Simulation summary

Crystal, Symmetry, Case, Theory, Remark, Result
BaV8O20, "P2, #3", -, r2SCAN+U, -, bulk elastic modulus 31 GPa
CaZrO3, "R3c, #161", -, r2SCAN, -, net magnetization 0.0 μ_B/atom
HgIn2GeAs4, "Pmn2_1, #31", -, r2SCAN, -, bulk elastic modulus 59 GPa
Cu2IBr, C2/m, -, r2SCAN, -, net magnetization 0.0 μ_B/atom
Sb2Si3S6, "I-43m, #217", reaction: release_S, "the RPA on a reaction (on r2SCAN's orbitals, with some energies from r2SCAN+rVV10)", from its rivals, reaction energy ΔE for decomposition releasing solid S in the random-phase approximation 1.17 eV per S atom
FeNi2Bi, "Amm2, #38", -, r2SCAN+rVV10, -, formation energy from the elements 0.0 eV/atom
As2Se3, Pbcn, -, "diffusion Monte Carlo on cohesion (with LDA's fixed nodes, against r2SCAN)", -, change in cohesive energy on going from DFT to diffusion QMC -0.03 eV/atom
BaPtI6, "R-3, #148", without spin polarization, r2SCAN, -, V/N 41 A^3/atom
MgBO2F, Cmc21, -, HSE06, -, calculated min. direct gap 6.79 eV
HgNiO2, "P6_3/mmc, #194", -, r2SCAN+U, -, V/N 13 A^3/atom
Ti2MnFeRu4, "P4/mmm, #123", -, r2SCAN, -, mass per unit volume 9.15 g/cm^3; formation energy with respect to competing phases 43 meV atom⁻¹; cohesive energy (E_coh) 5.71 eV/atom; density of states at the Fermi level 0.50 per eV per atom
Ta2Bi2O, "P4/nmm, #129", -, r2SCAN+rVV10, -, formation energy from the elements -0.5 eV/atom